First-principles data

Compound & System & Theory & Remark & Core-level Hf 4f7/2 binding energy (from the vacuum level of the adsorbate-free surface, calibrated to one measured line) [eV] \\
\hline
non-crystalline HfO₂ carrying 6.7 fluorine atoms per nm² of surface & surface Hf atom (bonded to 5 O and F, and to C of the adsorbate; 3.3 Å below the adsorbate-free surface's top heavy atom) beside intact adsorbed InMe3, coverage 0.84 per nm² & r²SCAN ΔSCF on r²SCAN+rVV10 geometries & its lab check passed, but had no case like this; one small patch, and a learned potential made the glass; the surface is metastable, as it has a lower form; its calibration, in a metal, may not carry over; less sure for a transition metal in a compound & 22.63 \\